- Ti3C2Si MAX phase, biaxial ε∥ = +3%, (10-10) plane: HSEsol calculated band gap 0.00 eV; vs lab value: unstrained Ti3C2Si (P63/mmc): band gap = 0 eV (a metal, no gap)